Simulation summary

According to binary-encounter-Bethe (BEB) theory on G0W0 levels//ωB97X-D3(BJ), gaseous GeMe3(NMe2) (name: (dimethylamino)trimethylgermane) (remark: not checked against measurements) has an electron-impact ionisation rate coefficient for Maxwellian electrons at kT = 2 eV of 6.4e-16 m³/s, an electron-impact ionisation rate coefficient for Maxwellian electrons at kT = 3 eV of 4.8e-15 m³/s, an electron-impact ionisation rate coefficient for Maxwellian electrons at kT = 5 eV of 3e-14 m³/s and an electron-impact ionisation rate coefficient for Maxwellian electrons at kT = 10 eV of 1.6e-13 m³/s.
At the binary-encounter-Bethe (BEB) theory on G0W0 levels//ωB97X-D3(BJ) level, gaseous ReOF2 (name: difluorooxorhenium) (remark: not checked against measurements) shows an electron-impact ionisation rate coefficient for Maxwellian electrons at kT = 2 eV of 1.9e-16 m³/s, an electron-impact ionisation rate coefficient for Maxwellian electrons at kT = 3 eV of 1.5e-15 m³/s, an electron-impact ionisation rate coefficient for Maxwellian electrons at kT = 5 eV of 9.4e-15 m³/s and an electron-impact ionisation rate coefficient for Maxwellian electrons at kT = 10 eV of 5.1e-14 m³/s.
At the binary-encounter-Bethe (BEB) theory on G0W0 levels//ωB97X-D3(BJ) level, gaseous HfCp(OMe)2 (name: (cyclopentadienyl)dimethoxohafnium) (remark: not checked against measurements) shows an electron-impact ionisation rate coefficient for Maxwellian electrons at kT = 2 eV of 2.2e-15 m³/s, an electron-impact ionisation rate coefficient for Maxwellian electrons at kT = 3 eV of 1e-14 m³/s, an electron-impact ionisation rate coefficient for Maxwellian electrons at kT = 5 eV of 4.9e-14 m³/s and an electron-impact ionisation rate coefficient for Maxwellian electrons at kT = 10 eV of 2.1e-13 m³/s.
According to binary-encounter-Bethe (BEB) theory on G0W0 levels//ωB97X-D3(BJ), gaseous GeH2(NH2) (name: amidodihydridogermanium) (remark: not checked against measurements) has an electron-impact ionisation rate coefficient for Maxwellian electrons at kT = 2 eV of 4.2e-16 m³/s, an electron-impact ionisation rate coefficient for Maxwellian electrons at kT = 3 eV of 2.6e-15 m³/s, an electron-impact ionisation rate coefficient for Maxwellian electrons at kT = 5 eV of 1.4e-14 m³/s and an electron-impact ionisation rate coefficient for Maxwellian electrons at kT = 10 eV of 6.2e-14 m³/s.